First-principles data

Compound	Space group	Functional	Compression modulus [GPa]
rhombohedral Ta6Al7	R-3m	r2SCAN	171
cubic AgSc5S8	F-43m	r2SCAN	76